Calculated properties

C4H12Br4CuN2 (C2/c)
functional: r2SCAN+rVV10
gap slope with pressure: -14.0 meV/GPa
computed gap slope with log volume: 0.22 eV
computed least direct gap slope with log volume: 0.23 eV
hydrostatic bulk modulus: 16.0 GPa

As1 B1 O3 (P-1)
functional: r2SCAN+rVV10
gap slope with pressure: -89.8 meV/GPa
computed gap slope with log volume: 2.07 eV
hydrostatic bulk modulus: 23.0 GPa